First-principles data

Crystal  Symmetry  Theory  Remark  Maximum zone-center phonon frequency (no LO-TO splitting) [cm^-1]
ordered Hf3Zr0.5Ti0.5As  P4/mmm  SevenNet-l3i5 (machine-learned potential)  without LO-TO splitting  266